Simulation summary

MoWCoNi (space group P4/nmm, #129), m/n superlattice, m = 1, n = 1 by LDA (remark: doubtful) -> energy of formation -0.01 eV per atom
Mg2YAg (space group F-43m, #216) by r²SCAN -> energy of formation -0.19 eV per atom
PdCuTe2Se2 (space group P2), 4 + 4 superlattice by r²SCAN -> energy of formation -0.18 eV per atom
La2AuZnSiGe (space group P-6m2), 1 + 1 superlattice by r²SCAN -> energy of formation -0.87 eV per atom
Ca2Cu2BiSb (space group P-4m2, #115), m/n superlattice, m = 1, n = 1 by r²SCAN -> energy of formation -0.64 eV per atom
V3Mo3Si2 (space group R32, #155), m/n superlattice, m = 1, n = 1 by PET-OMAD-S (machine-learned potential) -> energy of formation -0.51 eV per atom
TiNiPt2AlGa (space group Pmm2), 1 + 1 superlattice by PET-OMat-S (machine-learned potential) -> energy of formation -0.67 eV per atom
orthorhombic palladium monosilicide by r²SCAN -> energy of formation -0.52 eV per atom [experimental value: formation enthalpy -57.7 kJ/mol (298 K)]